* rock-salt HfN in Fm-3m: PBE D_calc 13.60 g/cm3, cohesive energy (E_coh) 7.50 eV atom⁻¹, electronic DOS g(E_F) 0.31 per eV per atom [measured: density 14 g/cm³, cohesive energy 8.03 eV per atom (NaCl type)]
* CsLi2O3H3 in #11: r2SCAN calculated band-gap energy 5.12 eV
* Si: silicon with 1 Al and 1 F added, in charge state +1, structure 43488e: PBEsol ΔE vs. initial structure -0.18 eV
* AcLa3 in #221, (110) facet: PBE surface energy per unit area 0.73 J/m^2
* ordered Sr0.125Ca0.875O in #225: r2SCAN+rVV10 cell volume per atom 14.1 Å^3/atom
* V2MgBaNa2O8 in #164: r2SCAN formation energy per atom -2.78 eV atom⁻¹
* Ba2ZnB2O6 in #166: r2SCAN D_calc 5.53 g/cm3, formation energy with respect to competing phases 22 meV/atom, cohesive energy (E_coh) 5.90 eV atom⁻¹
* Zr2WTc in Fm-3m: r2SCAN+rVV10 calculated band-gap energy 0.00 eV